Computed values

a-InGaZnO (In:Ga:Zn = 3:1:1), Zn atom (bonded to 4 O; 3.67 Å from the defect) at an O vacancy with one H 3.6 Å away (charge -1; as H on metal; the missing O was bonded to 2 In and 1 Zn; the metals nearest to the vacant site are In at 1.6 Å, In at 2.1 Å, In at 2.2 Å, Zn at 2.6 Å and Zn at 3.1 Å) by LAK on r²SCAN geometries (remark: such values missed their lab check; a learned potential made the glass; it may ionize in a larger cell; metals trap two of the electrons, and in HSE06 such forms are almost never as stable as charge +1) -> quadrupole coupling C_Q of ⁶⁷Zn 19.8 MHz
bixbyite In₂O₃ (space group Ia3̄), point defect Te_O, charge +1, spin 1/2, about C1 symmetry, nucleus: O with 4 In at 2.17 to 2.26 Å, 3.51 Å from the atom with the most spin by PBEsol on HSE06 geometries (remark: this charge is never the stable one) -> isotropic ¹⁷O hyperfine coupling a -32.6 MHz, axial ¹⁷O hyperfine coupling b (A∥ = a + 2b) -4.90 MHz, quadrupole coupling eQVzz/h of ¹⁷O 2.20 MHz, net spin on the atom (in its Voronoi cell) 0.039 electrons
180° domain wall of (100) orientation in ZrO₂ in its polar orthorhombic Pca2_1 structure, tetragonal pattern retained, polar layers in registry, εa = -3% and εb = 0% normal to the polar axis by HSE06 on r²SCAN+rVV10 geometries (remark: not checked against measurements) -> wall energy 160.6 mJ/m², barrier for the whole wall to move one step (with oxygen staying in its cation tetrahedron) 48.2 mJ/m²
Si₂H₆ on clean Pd(111), coverage 0.95 per nm², reacted: split into 2 × SiH (on Pd) and 4 × H (on Pd), 4 Si-H and 1 Si-Si bonds opened by r²SCAN+rVV10 (remark: some Bader basins are ill defined) -> net Bader charge on the adsorbate's original atoms 2.04 e
MoSi2 (space group I4/mmm), cleavage through a sheet of N on Si sites in the (001) plane, C11b structure, 2.44 N per nm² or 1 per 4 primitive cells of the plane, neutral cell, cut between atomic planes 1.33 Å apart, with Si outermost on both sides by r2SCAN -> rigid separation energy (at a rigid opening of 2.2 Å) 3.761 J/m², rigid separation energy (rigidly separated, far apart) 4.048 J/m²
amorphous SrTiO₃ network, reaction Ti-O + NH3 → Ti-NH2 + H-O of one molecule with one Ti-O bond, at one 1.92 Å bond picked as typical, with the attacked Ti bonded to 5 O, and the leaving O to 3 Ti and 2 Sr at angles of 84°, 92°, 102° and 114° to the bond by r²SCAN+rVV10 (remark: not checked against measurements; a learned potential made the glass; other bonds change too; the search is unsure in glasses with a metal) -> energy of the molecule beside the bond before it reacts (relative to the free gas and the empty glass) 0.88 eV
α-cristobalite SiO2(101) with 4.9 single silanols per nm², band of the bend of OH bonded to Si (mixed with the Si-O stretch of OH bonded to Si; motion of the slab's own bonds; one mode per cell) at the reacting site after the step O-MoOCl3* + H2S → O-MoOCl2(SH)* + HCl (earlier: MoOCl4 binds at O-H and loses Cl as HCl), 1.6 nm² cell by PBEsol (remark: such values missed their lab check in r2SCAN+rVV10; the product may have lower forms; less sure, as it couples to atoms that were held) -> harmonic wavenumber 845 cm-1
C₂H₅ adsorbate on Rh(111) precovered with ethylcyclopentadienyl at an areal density of 1.9 nm⁻², slab cell with a surface area of 1.57 nm² by RPBE//rev-vdW-DF2 (remark: the same calculation in rev-vdW-DF2 missed its lab check on clean surfaces; the clean surface's cell may differ in width) -> change in adsorption energy from the clean surface (positive if weaker) -0.11 eV
amorphous In-Ga oxide (In:Ga = 1:5), O atom (bonded to 1 In and 2 Ga; 3.24 Å from the defect) at an O vacancy (charge +2; the missing O was bonded to 3 Ga; nearest metals Ga at 1.9 Å, Ga at 2.2 Å, Ga at 2.8 Å, Ga at 3.0 Å and Ga at 3.3 Å) by HSE06 on r²SCAN geometries (remark: such values missed their lab check; a learned potential made the glass; includes a lasting rearrangement of the glass) -> quadrupole coupling C_Q of ¹⁷O 6.18 MHz
O/H-Ge(110) (one H atop every surface Ge, 0.7 O per nm²), removal of one surface atom as GeO(g), 1.36 nm² slab cell by HSE06//r²SCAN+rVV10 (remark: not checked against measurements; an upper bound) -> removal energy (at the easiest site found, with any ligands taken from the surface) 3.30 eV
V₂AlC (space group P6₃/mmc), iridium diffusion by exchange with a vacancy, on the Al sublattice, in a pair with one Al vacancy by r2SCAN -> magnetic moment of Ir (in the lowest state) 0 μB, relaxation volume (in the lowest state) -0.9 Å³, shortest Ir-V distance (in the lowest state) 2.69 Å, shortest Ir-Al distance (in the lowest state) 2.73 Å
non-crystalline In-Ga oxide of metal composition In:Ga = 2:1, Ga atom (bonded to 4 O at 1.81 to 1.83 Å), quenched sample no. 3, free of defects by r²SCAN with semicore states (remark: such values missed their lab check; a learned potential made the glass) -> quadrupole coupling C_Q of ⁷¹Ga 19.4 MHz
gas-phase conversion of Ta(CH₃)₂Cl₂F to Ta(CH₃)Cl₂F₂ via protonolysis by HF with release of CH₄ by ωB97X-D3(BJ) -> Ta-F distance (new bond in the first product) 1.88 Å, Ta-F Mayer bond order (new bond in the first product) 1.04, Hirshfeld charge on the Ta in the first product 0.75 e, H-C distance (new bond in the second product) 1.10 Å, H-C Mayer bond order (new bond in the second product) 1.00
single Ni adatom at a densely packed step edge of V(110) by transition-state theory on PBEsol (remark: the same calculation in r2SCAN+rVV10 missed its lab check on barriers; the adatom is metastable, as it's lower once it enters or rearranges the surface) -> rate per path of hopping along the step's foot (25 °C) 2.4e+06 s⁻¹, rate per path of hopping along the step's foot (100 °C) 3.9e+07 s⁻¹, rate per path of hopping along the step's foot (250 °C) 9.4e+08 s⁻¹, rate per path of hopping along the step's foot (400 °C) 5.5e+09 s⁻¹
o-HfO₂ (space group Pca2₁), Hᵢ-Sc_Hf pair, charge -1, spin 1/2, about C1 symmetry, nucleus: Hf with 7 O at 2.03 to 2.27 Å, 4.71 Å from the atom with the most spin by HSE06 (remark: this charge is never the stable one; the electron may be partly the host's own) -> net spin on the atom (in its Voronoi cell) 0.006 electrons, net s spin on the atom (in its PAW sphere) 0.001 electrons, net d spin on the atom (in its PAW sphere) 0.006 electrons
SiHI2 adsorbed on Si-terminated TaSi2(10-12) precovered with 7.9 CH3O per nm², 1.53 nm² cell by r²SCAN+rVV10//rev-vdW-DF2 (remark: the same calculation in rev-vdW-DF2 missed its lab check on clean surfaces; the surface itself rearranges; the layer rearranges into a lower form than its reference; the search may have missed a lower arrangement of the layer; may include a further rebuilding of the surface) -> formation energy (against HI(g), SiH4(g) and H2(g)) -1.57 eV
SiH₃SiH₂* on Ni/Si-terminated NiSi(111) precovered with 1.7 CH₂CHCH₂/nm², slab cell with a surface area of 1.16 nm² by rev-vdW-DF2 -> shortest bond from adsorbate Si to surface Si 2.31 Å, shortest bond from adsorbate Si to surface Ni 2.54 Å, shortest bond from adsorbate H to surface Ni 1.68 Å, longest Si-H bond length within the adsorbate 1.61 Å, Si-Si bond length within the adsorbate 2.36 Å
Si2N2O (space group Cmc21), Ni on Si's site, charge -1, spin 3/2, about C1 symmetry, nucleus: Si with 1 O at 1.59 Å and 3 N at 1.73 to 1.74 Å, 3.15 Å from the atom with the most spin by r²SCAN on HSE06 geometries -> net spin on the atom (in its Voronoi cell) 0.011 electrons
monolayer of MoS2, then modified (S replaced by 2 O: 2.9 per nm²), recoil ejection of MoO from the surface, kick away from the surface along its normal, on MoO as a whole, 1 Mo-S and 3 Mo-O anchoring bonds, Mo 1.53 Å below the topmost atom, 1.40 nm² cell, 0 K by r2SCAN (remark: not checked against measurements) -> frozen-atom removal energy (to take neutral MoO far away with every atom frozen) 9.83 eV
polar orthorhombic (Pca21) HfO2 with Mg on 3.12% of the cation sites and Nb on 6.25% of the cation sites, stress-free, one quasi-random Hf29Nb2MgO64 cell by LDA (remark: not checked against measurements) -> Hill bulk modulus 231 GPa, Hill shear modulus 117 GPa
InGaZnO₄ (amorphous, quench rate = 270 K/ps), O atom (bonded to 1 In and 2 Ga; 2.79 Å from the defect) at an O vacancy with one H 2.7 Å away (charge -1; as H on metal; the missing O was bonded to 1 In, 1 Ga and 1 Zn; the metals nearest to the vacant site are In at 1.3 Å, Ga at 1.6 Å, Zn at 2.7 Å, In at 3.1 Å and Ga at 3.4 Å) by LAK on r²SCAN geometries (remark: such values missed their lab check; a learned potential made the glass; metals trap two of the electrons, and in HSE06 such forms are almost never as stable as charge +1) -> quadrupole coupling C_Q of ¹⁷O 5.87 MHz
non-crystalline In-Ga oxide of metal composition In:Ga = 3:1, In atom (bonded to 6 O; 3.15 Å from the defect) at interstitial H (charge -1; as a hydroxyl; nearest metals In at 2.6 Å, In at 2.6 Å, In at 2.7 Å, In at 2.7 Å and In at 3.1 Å) by HSE06 on r²SCAN geometries (remark: such values missed their lab check, which had only other elements; a learned potential made the glass; metals trap two of the electrons, and in HSE06 such forms are almost never as stable as charge +1; includes a lasting rearrangement of the glass) -> quadrupole coupling C_Q of ¹¹⁵In -238 MHz
reaction Ru(hfac)2(CO)2* → Ru(CF3C(O)CC(CF3)O)(hfac)(CO)2* + H* on Ru(0001) precovered with 23.9 B per nm², 1.59 nm² cell, hfac: hexafluoroacetylacetonate by harmonic transition-state theory on RPBE//rev-vdW-DF2 (remark: the barrier may be too high, as the path starts above the reactants' lowest state; the search may have missed a lower arrangement of the layer; may be too fast, as any rise to the separated fragments isn't counted) -> log10 of the reaction probability per collision from the gas (300 °C) -26.5
4H-SiC (space group P6₃mc), V_Si-B_C pair, hexagonal (h) Si site and quasicubic (k) C site, spin moment 1 μB (q = 0) and 2 μB (q = -1), metastable at q = 0 by HISS + one-dimensional multiphonon theory with HSE06 coupling (remark: the same atoms are lower as another defect; may be a broken-symmetry spin state; from an extrapolated curve; other routes probably dominate; such values missed their lab check badly, and real capture can be far faster) -> direct multiphonon capture cross-section at 300 K (hole capture at charge -1) 1e-19 cm²
Co atom dissolved interstitially in amorphous Zn₂SiO₄, in the -1 charge state, mean over the most stable site of each cell by r2SCAN (remark: a learned potential made the glass) -> Bader charge of Co 0.71 e, net spin moment 2 μB
zincite (ZnO), Hᵢ-Si_Zn pair, net magnetization 1 μB (q = +2), 0 μB (q = +1) by HISS (remark: one charge is never the lowest (negative U); the pair isn't bound at some charges; such values missed their lab check) -> vertical emission energy if radiative (electron capture at charge +2) 0.28 eV, vertical photoionization energy (hole release from charge +2) 3.18 eV
acid hydrolysis of the W–O bond in the WO₃ cluster model WO₂(OH)-OWO₂OH by aqueous H₃O⁺, hydrolytic pathway, 1 M etchant, 4 added explicit waters by PBE0-D3(BJ)/SMD//B3LYP-D4 (remark: this method missed its lab check; includes the metal's uptake of water; the metal may hold too few waters; forms with a further bridge, which can be much lower, were left out) -> Gibbs energy of the reactant complex relative to the separated reactants (25 °C) -11.6 kJ/mol, Gibbs energy of the product complex relative to the separated reactants (25 °C) 15.0 kJ/mol
CuCp adsorbed on Al/Cu-terminated θ-CuAl2(101) by rev-vdW-DF2 -> net Bader charge on the adsorbate -1.33 e, work function change on adsorption (one adsorbate per 1.41 nm²) -0.38 eV, highest harmonic wavenumber of the adsorbate 3137 cm-1
amorphous AlOF, ligand transfer F* + AlH(CH3)2 → H* + AlF(CH3)2, which hands H to a top Al atom (originally bonded to 4 F and 2 O), 1.39 nm² cell by r²SCAN+rVV10 (remark: not checked against measurements; one site of one small amorphous model; the ligand ends on another atom; the starting site has a lower form) -> reaction energy (from the separated reactants to the separated products) 0.17 eV, desorption energy of the gaseous product 1.83 eV
NiSi₂ (space group Fm3̄m), free-standing 1.24 nm thick (111) film, 12-atomic-layer slab, both surfaces Si-terminated, unrelaxed spacing of 0.78 Å to the subsurface Ni layer, ordered N adlayer (8 atoms/nm²) on the top surface, T = 300 K, transport along [12̄1] by PBEsol on rescaled r²SCAN geometries (remark: not checked against measurements) -> ballistic conductance per width (Fermi level shifted by -0.2 eV) 7.31 G₀/nm, ballistic conductance per width (Fermi level shifted by -0.1 eV) 7.11 G₀/nm, ballistic conductance per width (Fermi level shifted by +0.1 eV) 7.35 G₀/nm, ballistic conductance per width (Fermi level shifted by +0.2 eV) 8.22 G₀/nm
ScAl (space group Pm3̄m), gold diffusion by exchange with a vacancy, on the Al sublattice, in a pair with one Al vacancy by RPBE on r²SCAN geometries (remark: the same calculation in r2SCAN missed its lab check; the whole cell distorts, so it may depend on the cell's size; an upper bound) -> activation energy of diffusion at a fixed vacancy concentration 2.27 eV
amorphous In-Zn oxide (In:Zn = 1:5), O atom (bonded to 2 In and 2 Zn; 3.28 Å from the defect) at an O vacancy (charge 0; the missing O was bonded to 2 In and 2 Zn; nearest metals Zn at 1.7 Å, In at 1.9 Å, In at 2.3 Å, Zn at 2.3 Å and Zn at 2.9 Å) by HSE06 on r²SCAN geometries (remark: such values missed their lab check; a learned potential made the glass; it may ionize in a larger cell) -> quadrupole coupling C_Q of ¹⁷O -2.93 MHz